Simulation summary

rhodium metal (Rh) [No. 225], vacancy-trapped hydrogen, H in 3-fold Rh coordination
functional: PBEsol on rescaled r²SCAN geometries
ZPE-uncorrected E_bind(H_i–vacancy) with attraction taken as positive: 0.48 eV
trapping energy of interstitial hydrogen at the vacancy (positive if trapping is favourable, including r2SCAN zero-point energy): 0.44 eV

splitting of Si(OH)F2-OSi(OH)3 (model cluster for SiO2) at its Si–O bond by the HF2⁻ anion together with the NH4⁺ cation in aqueous medium, 3 extra explicit H2O, [preassociated etchant] = 1 M, associative mechanism
functional: ωB97M-V/SMD//B3LYP-D4
remark: this method missed its lab check
ΔE_el(separated reactants → reactant complex): -65.4 kJ/mol
TS1 electronic energy relative to the free reactants (Si-F bond forms): -56.9 kJ/mol
electronic energy of INT1 (adduct) relative to the isolated reactants: -88.3 kJ/mol
electronic energy of the second transition state relative to the separated reactants (Si-F forms and H transfer): -59.1 kJ/mol
relative electronic energy of the second intermediate (adduct, separated reactants set to zero): -73.9 kJ/mol
electronic energy change from the separated reactants to transition state 3 (hydrogen transfer): -81.9 kJ/mol